the gas-phase dissociative ionization e⁻ + Fe(CO)3(N2) → Fe(CO)2(N2) + CO⁺ + 2 e⁻ / CCSD(T)//ωB97X-D3(BJ) (remark: not checked against measurements; some of this molecule's thresholds have a large triples correction; spin-contaminated; a ground state's spin is unsure) / thermochemical threshold energy at 0 K 15.52 eV
gas-phase dissociative electron attachment e⁻ + WO2(OtBu)2 → WO2(OtBu)⁻ + OtBu / ωB97M-V//ωB97X-D3(BJ) (remark: not checked against measurements) / thermochemical threshold energy at 0 K 2.70 eV
gas-phase dissociative electron attachment e⁻ + SbH2(NEt2) → SbH2⁻ + NEt2 / B2GP-PLYP-D3(BJ)//ωB97X-D3(BJ) (remark: not checked against measurements) / thermochemical threshold energy at 0 K 0.77 eV
gas-phase electron-impact dissociative ionization e + NbF2Cl3 → NbF2Cl2⁺ + Cl + 2e / CCSD(T)//ωB97X-D3(BJ) (remark: not checked against measurements; some of this molecule's thresholds have a large triples correction) / thermochemical threshold energy at 0 K 11.26 eV
gas-phase ion-pair formation e⁻ + S(NHMe)(NEtMe) → S(NEtMe)⁻ + NHMe⁺ (rearranged) + e⁻ / r²SCAN-D4//ωB97X-D3(BJ) (remark: not checked against measurements) / thermochemical threshold energy at 0 K 7.07 eV
reaction Fe(CO)4(N2)(g) + e⁻ → Fe(CO)3(N2)⁻(g) + CO⁺(g) + e⁻ / r²SCAN-D4//ωB97X-D3(BJ) (remark: not checked against measurements; the double hybrid and the other functionals disagree) / thermochemical threshold energy at 0 K 13.05 eV
the gas-phase dissociative ionization e⁻ + BPhCl2 → BCl2 + Ph⁺ + 2 e⁻ / ωB97M-V//ωB97X-D3(BJ) (remark: not checked against measurements) / thermochemical threshold energy at 0 K 13.27 eV
the gas-phase dissociative ionization e⁻ + SbMe2(NEtMe) → SbMe(NEtMe)⁺ + CH3 + 2 e⁻ / ωB97M-V//ωB97X-D3(BJ) (remark: not checked against measurements) / thermochemical threshold energy at 0 K 8.79 eV
gas-phase dissociative ionization e⁻ + PtCl2(cod) → PtCl2 + cod⁺ + 2 e⁻, cod: 1,5-cyclooctadiene / ωB97M-V//ωB97X-D3(BJ) (remark: not checked against measurements) / thermochemical threshold energy at 0 K 11.87 eV
gas-phase dissociative ionization e⁻ + MnEt(CO)4 → MnEt(CO)3 + CO⁺ + 2 e⁻ / r²SCAN-D4//ωB97X-D3(BJ) (remark: not checked against measurements) / thermochemical threshold energy at 0 K 15.51 eV
gas-phase dissociative ionization e⁻ + Cr(CO)4(SMe2) → Cr(CO)3(SMe2)⁺ + CO + 2 e⁻ / r²SCAN-D4//ωB97X-D3(BJ) (remark: not checked against measurements; a ground state's spin is unsure) / thermochemical threshold energy at 0 K 8.70 eV
the gas-phase dissociative ionization e⁻ + SiCl3(OtBu) → SiCl3⁺ + OtBu + 2 e⁻ / CCSD(T)//ωB97X-D3(BJ) (remark: not checked against measurements) / thermochemical threshold energy at 0 K 13.04 eV
the gas-phase ion-pair formation e⁻ + ScCp2Br → ScCp2⁺ + Br⁻ + e⁻ / ωB97M-V//ωB97X-D3(BJ) (remark: not checked against measurements) / thermochemical threshold energy at 0 K 6.22 eV
gas-phase dissociative electron attachment e⁻ + MnEt(CO)5 → Mn(CO)5⁻ + C2H5 / B2GP-PLYP-D3(BJ)//ωB97X-D3(BJ) (remark: not checked against measurements; the double hybrid and the other functionals disagree) / thermochemical threshold energy at 0 K -2.13 eV
gas-phase dissociative ionization e⁻ + BCpMe2 → BMe2⁺ + Cp + 2 e⁻ / CCSD(T)//ωB97X-D3(BJ) (remark: not checked against measurements) / thermochemical threshold energy at 0 K 9.78 eV
gas-phase electron-impact dissociative ionization of Co(CO)(NO)·py to neutral Co(CO)(NO) + pyridine⁺, with 2 electrons outgoing, py: pyridine / B2GP-PLYP-D3(BJ)//ωB97X-D3(BJ) (remark: not checked against measurements) / thermochemical threshold energy at 0 K 9.94 eV
gas-phase dissociative ionization e⁻ + Si(CH2SiMe3)Cl3 → Si(CH2SiMe3)Cl2⁺ + Cl + 2 e⁻ / CCSD(T)//ωB97X-D3(BJ) (remark: not checked against measurements) / thermochemical threshold energy at 0 K 11.50 eV
gas-phase ion-pair production with cation rearrangement (e⁻ + ScCl2(NiPr2) → ScCl(NiPr2)⁺ + Cl⁻ + e⁻) / PBE0-D3(BJ)//ωB97X-D3(BJ) (remark: not checked against measurements) / thermochemical threshold energy at 0 K 7.37 eV
gas-phase dissociative electron attachment e⁻ + SbCl2(NHtBu) → SbCl(NHtBu)⁻ + Cl / B2GP-PLYP-D3(BJ)//ωB97X-D3(BJ) (remark: not checked against measurements) / thermochemical threshold energy at 0 K 1.98 eV
gas-phase dissociative electron attachment e⁻ + Ti(NMe2)(OH)3 → Ti(OH)3 + NMe2⁻ / CCSD(T)//ωB97X-D3(BJ) (remark: not checked against measurements) / thermochemical threshold energy at 0 K 2.71 eV
the gas-phase dissociative ionization e⁻ + Mn(OH)(Me-amd) → Mn(OH)⁺ + Me-amd + 2 e⁻, Me-amd: N,N'-dimethylacetamidinato / ωB97M-V//ωB97X-D3(BJ) (remark: not checked against measurements) / thermochemical threshold energy at 0 K 11.25 eV
gas-phase ion-pair formation e⁻ + S(NEt2)2 → S(NEt2)⁻ + NEt2⁺ (rearranged) + e⁻ / B2GP-PLYP-D3(BJ)//ωB97X-D3(BJ) (remark: not checked against measurements) / thermochemical threshold energy at 0 K 5.81 eV
EI channel yielding a rearranged dimethylacetamidinate ion Me-amd⁺ and neutral Pt(OH) from gas-phase Pt(OH)(Me-amd), with 2 electrons outgoing, Me-amd: N,N'-dimethylacetamidinato / PBE0-D3(BJ)//ωB97X-D3(BJ) (remark: not checked against measurements) / thermochemical threshold energy at 0 K 12.04 eV
the gas-phase ion-pair formation e⁻ + As(NH2)(NHtBu)2 → As(NH2)(NHtBu)⁻ + NHtBu⁺ (rearranged) + e⁻ / ωB97M-V//ωB97X-D3(BJ) (remark: not checked against measurements) / thermochemical threshold energy at 0 K 6.94 eV
gas-phase dissociative ionization e⁻ + Y(vinyl)3 → Y(vinyl)2 + C2H3⁺ + 2 e⁻ / B2GP-PLYP-D3(BJ)//ωB97X-D3(BJ) (remark: not checked against measurements) / thermochemical threshold energy at 0 K 12.09 eV
gas-phase reaction e + NbCl4(NCO) → NCO⁺ + NbCl4 + 2e / CCSD(T)//ωB97X-D3(BJ) (remark: not checked against measurements; some of this molecule's thresholds have a large triples correction) / thermochemical threshold energy at 0 K 14.90 eV
gas-phase dissociative ionization e⁻ + Ru(NH2)(hfac)(CO)2 → Ru(NH2)(CO)2 + hfac⁺ (rearranged) + 2 e⁻, hfac: hexafluoroacetylacetonato / r²SCAN-D4//ωB97X-D3(BJ) (remark: not checked against measurements) / thermochemical threshold energy at 0 K 13.77 eV
gas-phase ion-pair formation e⁻ + InMe(NHtBu) → InMe⁻ + NHtBu⁺ (rearranged) + e⁻ / CCSD(T)//ωB97X-D3(BJ) (remark: not checked against measurements) / thermochemical threshold energy at 0 K 6.28 eV
the gas-phase dissociative ionization e⁻ + Cu(acac)(PMe3) → Cu(acac) + PMe3⁺ + 2 e⁻, acac: acetylacetonato / B2GP-PLYP-D3(BJ)//ωB97X-D3(BJ) (remark: not checked against measurements) / thermochemical threshold energy at 0 K 9.63 eV
gas-phase ion-pair formation e⁻ + Mg(EtCp)(OH) → Mg(EtCp)⁺ + OH⁻ + e⁻ / r²SCAN-D4//ωB97X-D3(BJ) (remark: not checked against measurements) / thermochemical threshold energy at 0 K 9.33 eV
gas-phase dissociative ionization e⁻ + IrCp(vtms) → Ir(vtms) + Cp⁺ + 2 e⁻, vtms: vinyltrimethylsilane / B2GP-PLYP-D3(BJ)//ωB97X-D3(BJ) (remark: not checked against measurements) / thermochemical threshold energy at 0 K 12.65 eV
gas-phase ion-pair formation e⁻ + Pt(NH2)(acac) → Pt(NH2)⁺ + acac⁻ + e⁻, acac: acetylacetonato / ωB97M-V//ωB97X-D3(BJ) (remark: not checked against measurements) / thermochemical threshold energy at 0 K 9.06 eV